monoclinic HfO2 (P21/c), Ca on Hf's site next to N on O's site, charge -2, spin 1/2, on the O site with 4 Hf at a mean 2.20 Å, about C1 symmetry, nucleus: Ca with 6 O at 2.18 to 2.36 Å and 1 N at 2.48 Å, part of the defect, 2.48 Å from the atom with the most spin / PBEsol on HSE06 geometries / ⁴³Ca quadrupolar coupling constant C_Q: 1.58 MHz / net spin within the atom's Voronoi cell: 0.025 electrons
beta-gallium(III) oxide, Ca incorporated on the Ga sublattice paired with Li in an interstitial position (Ca_Ga–Li_i), charge +1, spin 1/2, on the Ga site with 6 O at a mean 2.00 Å, about C1 symmetry, nucleus: Ca with 6 O at 2.14 to 2.31 Å, part of the defect, 2.31 Å from the atom with the most spin / HSE06 hybrid DFT / ⁴³Ca quadrupolar coupling constant C_Q: -3.97 MHz / asymmetry of the EFG tensor: 0.61 / net spin within the atom's Voronoi cell: -0.001 electrons / atomic s spin population ρ_s (PAW sphere): -0.001 electrons / atomic d spin population ρ_d (PAW sphere): -0.001 electrons